Simulation summary

r²SCAN gives Pb2GeSiO6 in P21/m a cell volume per atom of 15.8 Å^3/atom.
r2SCAN with spin-orbit coupling gives orthorhombic Cs2Li2HfTe4 in C222 a VBM spin splitting (r2SCAN) of 2 meV, a valence-band-edge Rashba constant calculated with r²SCAN of 0.11 eV Å, a uniaxial share of the spin texture around the valence band maximum, calculated with r2SCAN of 84 %, an overall weight of one spin axis in the VB-edge spin texture with the r2SCAN meta-GGA of 83 % and a conduction-band-edge spin splitting calculated with r²SCAN of 3 meV.
r2SCAN+U gives triclinic MnNbO3 in P-1 a D_calc of 5.52 g/cm3 and a formation energy with respect to competing phases of 43 meV/atom.
r2SCAN+U predicts that hexagonal LiFe5O8 (lithium ferrite) in P6_3mc has a theoretical E_g (direct) of 2.07 eV.